DFT results

Task: estimate the PBE+D3(BJ) result for a sheet of ordered WS1.5Te0.5 (space group Pmn21, #31) (2L) (remark: doubtful).
Answer: E_vac − E_VBM 5.72 eV

Task: estimate the HSE06@PBE result for a sheet of ordered Mo0.5W0.5S2 (space group Cm, #8) (2L) (remark: doubtful).
Answer: E_vac − E_VBM 5.48 eV